DFT results

orthorhombic KH2MnPO5 in Pmn21, No. 31 was studied in PET-OMat-S (machine-learned potential) (remark: not the ground state), where its lowest optical phonon at the zone centre (negative if imaginary) equals 77.22 cm⁻¹.
The (11-20) surface of Sc2SbTe in R-3m (8.2 Å film) was studied in DFT (r2SCAN), where its work function equals 3.7 eV.
orthorhombic BeZn3Te2S2 in Cmm2, No. 35 was studied in WC (remark: doubtful: it includes the strain energy of another functional's geometry), where its energy of mixing from BeZn3Te4 and BeZn3S4 in the P-43m structure equals 69.51 meV/atom.
Within hybrid DFT (HSE06), TiMo3S7Te in P3m1 is found to have a density of states within about 0.4 eV of the Fermi level of 0.128 states/eV per atom, a spin polarisation near the Fermi level of 47.28 % and a largest spin moment on one atom of 0.525 μB.
Within GAM, P-site Se (Se_P) (site 3 of 3) in orthorhombic La2Ni4GeP3 in Cmm2, No. 35 (1 out of 9) is found to have a density of states within about 0.4 eV of the Fermi level of 0.624 states/eV per atom.
The (11-20) surface of rhombohedral V2Ru3Ge2 in R3m, No. 160 (d_slab = 4.1 Å) was studied in HISS (remark: doubtful: it includes the strain energy of another functional's geometry), where its surface energy equals 2.4 J/m2.
The (11-20) surface of trigonal MgYNi2Ga2 in P-3m1, No. 164 (d_slab = 6.2 Å) was studied in DFT (r2SCAN), where its surface energy equals 1.5 J/m2.
Within DFT (r2SCAN), tetragonal NbRh2Al in P4/mmm, No. 123 is found to have a density of states within about 0.4 eV of the Fermi level of 0.509 states/eV per atom.
Within PET-OMat-S (machine-learned potential), a neutral As vacancy (site 1 of 3) in La4As3Se in P2/c (32-atom cell, from the pure elements) is found to have a formation energy of 3.8 eV.
Within DFT-PBEsol, Sc2Co2Si in Immm (remark: without LO-TO splitting) is found to have a highest zone-center phonon frequency of 398 cm-1.
A neutral Si monovacancy (V_Si) (site 1 of 2) in tetragonal Y8Si5As in I-4, No. 82 (periodic cell with 28 atoms) was studied in DFT (r2SCAN), where its density of states within about 0.4 eV of the Fermi level equals 0.696 states/eV per atom.
Si-site Sn (Sn_Si) (next to 4 Hf and 4 Si) in monoclinic HfSi2 in C2/c, No. 15 (1 out of 20) was studied in HISS, where its density of states within about 0.4 eV of the Fermi level equals 0.210 states/eV per atom.